r²SCAN with HSE06 band edges predicts that Nb on Hf's site in beta-HfMo2O8 (C2/c) (in the growth that favours it most) (remark: further charges may be stable) has a formation energy with Fermi level at valence band top (charge +1) of -2.31 eV and a formation energy with Fermi level at valence band top (charge 0) of 1.25 eV.
r²SCAN+rVV10 predicts that a-Si₆₈C₂₂O₁₀ (mass density 2.239 g cm⁻³) (remark: a learned potential made the glass) has a mean coordination of 3.647.
r²SCAN predicts that Fe₆₆Zr₆B₁₆P₁₂ metallic glass (remark: a learned potential made the glass; the density missed its lab check) has a mean coordination by solid-angle shells of 11.760 and a mean bond length by solid-angle shells of 2.517 Å.
r²SCAN predicts that the 197Au Mössbauer spectrum of AuRu₃La₆ (P2₁/m) has a quadrupole splitting (Au) of -0.39 mm/s, a field gradient Vzz (Au) of -3.70 ×10²¹ V/m² and a field gradient's asymmetry (Au) of 0.13.
r²SCAN+rVV10 with HSE06 band edges gives SrSn₂As₂(0001) on a BiF₃(100) substrate (remark: this method failed a lab check: a barrier's change between two metals on one substrate) an electron barrier of 0.79 eV.
r²SCAN+rVV10 shifted to the HSE06 gap predicts that CuSb₂Xe₂F₁₆ (P2₁/c) has an onset of direct absorption at 1 per μm of 4.27 eV, a calculated onset above band gap of 0.08 eV and an onset of direct absorption at 10 per μm of 6.96 eV.
r²SCAN predicts that the 197Au Mössbauer spectrum of Al₆AuDy₂Si₄ (R-3m) has a quadrupole splitting (Au) of 0.85 mm/s, a field gradient Vzz (Au) of 8.02 ×10²¹ V/m² and a field gradient's asymmetry (Au) of 0.00.
r²SCAN gives the 193Ir Mössbauer spectrum of PdIr₂V₂ (P4/mbm) a quadrupole splitting (Ir) of -0.68 mm/s, a field gradient Vzz (Ir) of -4.34 ×10²¹ V/m² and a field gradient's asymmetry (Ir) of 0.26.
r²SCAN gives Ni₂Mn₃Y (Amm2) a shear modulus of 54.6 GPa, a Young's modulus of 138 GPa, a Poisson ratio of 0.26, a density of 6.56 g/cm³, a hydrostatic bulk modulus of 95.9 GPa and a universal anisotropy index of 0.26.
r²SCAN+SOC predicts that IrSc₂O₆ (P4₂/mnm) has an orbital moments (spins along c, Ir) of -0.008 μB and an orbital moments (spins along [1 −1 0], Ir) of -0.030 μB.
r²SCAN+SOC predicts that MoLi₄Br₆F (F-43m) has an orbital moments (spins along c, Mo) of -0.019 μB and an orbital moments (spins along a, Mo) of -0.019 μB.
r²SCAN+rVV10 with HSE06 band edges gives MgCu₂(111) on a CaAgAs(10-10) substrate (remark: this method failed a lab check: a barrier's change between two metals on one substrate) an electron barrier of 0.12 eV and a hole barrier of -0.06 eV.